α-quartz SiO2 [P3221], Zr on Si's site next to a vacancy of O, charge -1, spin 1/2, about C1 symmetry, nucleus: Si with 3 O at 1.68 Å, 2.66 Å from the atom with the most spin by PBEsol on HSE06 geometries (remark: the isotropic part lacks core polarization) => ²⁹Si isotropic hf coupling (Axx + Ayy + Azz)/3 60.3 MHz, ²⁹Si dipolar hyperfine coupling T (A∥ = a_iso + 2T) -7.30 MHz
hydroxylated monoclinic HfO2(-111), with 2.3 terminal OH, 2.3 bridging OH and 2.3 H2O per nm², reaction O-H* + SiMe3(NMe2) → O-SiMe3* + HNMe2 (first ligand exchange), 1.31 nm² cell by r²SCAN+rVV10 (remark: not checked against measurements; the by-product is still bonded) => energy of the adsorbed products relative to the separated reactants, prior to desorption -0.41 eV
amorphous gallium zinc oxide with an atomic Ga:Zn ratio of 5:1, O atom (neighbours Ga at 1.84 Å (which has 5 O), Ga at 1.85 Å (3 O), Zn at 2.04 Å (5 O); 3.24 Å from the defect) at an O vacancy (charge +1; the missing O was bonded to 3 Ga; nearest metals Ga at 1.6 Å, Ga at 2.7 Å, Ga at 2.8 Å, Ga at 3.1 Å and Ga at 3.4 Å) by r²SCAN (remark: a learned potential made the glass; this form is never the stable one in HSE06) => spin-up minus spin-down s-electron count in the atomic PAW sphere 0.007 electrons, l = 1 projected spin population in the atom's PAW augmentation sphere 0.063 electrons
zinc-blende InP, indium–phosphorus divacancy (V_In–V_P), charge -1, spin 1/2, about C3v symmetry, nucleus: In with 3 P at 2.53 to 2.54 Å, with the most spin, mean of 3 alike by DD-PBE0 on HSE06 geometries (remark: this charge is never the stable one; the isotropic part lacks core polarization) => A_iso(¹¹⁵In) 301 MHz, b(¹¹⁵In) (A∥ = a + 2b) 52.3 MHz
Al(Me-amd)(CH3) adsorbed on Ru(0001), Me-amd: N,N'-dimethylacetamidinate by rev-vdW-DF2 => r(C–C) within the adsorbate 1.52 angstrom
Cl-doped Rh(111)/bilayer graphene coincidence interface, one solute atom per 0.81 nm², matched at 13:16 surface cells, rotated by 13.9°, graphene strained by -1.6% and -1.6% by RPBE+D4 (remark: not checked against measurements; an idealized interface, with no sites tried inside the graphene) => energy change on moving the solute from a substitutional site in bulk Rh to the most stable segregation site -2.95 eV
Cu(111) + 1.5 Br/nm² (adsorbed on the bare surface), reaction Br(g) → Br(surface), 0.66 nm² cell by r²SCAN+rVV10 (remark: this method missed its lab check) => mean reaction energy between zero coverage and this coverage -3.34 eV
wurtzite-structure Al0.75Sc0.25N with 6.25% cation-site occupancy by germanium and 2.08% charge-compensating metal-site vacancies, stress-free, one quasi-random Al32Sc12Ge3N48 cell by HSE06 => vL along c at constant D 9.01 km s⁻¹
Al(CH3CH(CH2)CH3)(Cp)* decomposition to Al(Cp)* and CH3CH(CH2)CH3* on CoAl(110) (Al/Co-terminated) by optB88-vdW//rev-vdW-DF2 (remark: this method puts whole depositions too far uphill; the program warned about an electronic state) => energy of reaction with all species adsorbed separately 0.29 eV
wurtzite Al0.75Sc0.25N with Be on 8.33% of the cation sites and O on 8.33% of the anion sites, stress-free, one quasi-random Al32Sc12Be4N44O4 cell, single domain by LDA (remark: the same calculation in r2SCAN+rVV10 missed its lab check) => piezoelectric strain coefficient d33 21.1 pm/V, piezoelectric strain coefficient d31 -7.3 pm/V, piezoelectric strain coefficient d15 -2.2 pm/V, piezoelectric strain coefficient d33,f of a laterally clamped film, along c 12.86 pm/V
amorphous InGaZnO4 of low density (5.53 g/cm³), O atom (bonded to 1 In, 1 Ga and 2 Zn; 2.87 Å from the defect) at an O vacancy holding one H (charge +1; as H on metal; the missing O was bonded to 2 In and 1 Ga; nearest metals Ga at 2.0 Å, In at 2.1 Å, In at 2.7 Å, Ga at 3.0 Å and Zn at 3.3 Å) by r²SCAN (remark: not checked against measurements; a learned potential made the glass; without the cell's charged background, about 0.2 eV higher per unit of positive charge; with the core hole its sign may differ) => ΔEB(O 1s, initial state) with respect to the pristine-film O average -0.19 eV, initial-state O 1s core-level binding energy shift relative to the same atom in the defect-free structure 0.12 eV
La3RuI3 (lanthanum ruthenium iodide) [P21/m, No. 11], r2SCAN structure, axes b < a < c by r²SCAN + Boltzmann transport with a constant mean free path (remark: this method missed its lab check; without dispersion, so weakly bound layers or chains may lie too far apart; its Fermi surface is small, so slight doping could change this greatly; it has a gap, or nearly one, in some functional, so may be no metal; so anisotropic that a polycrystal's value can lie far from the mean) => apparent Hall density at T = 295 K based on the magnitude of the average RH 0.0146 ×10²² cm⁻³, Hall mobility at 295 K normalized to a 1 nm mean free path 19.2 cm² V⁻¹ s⁻¹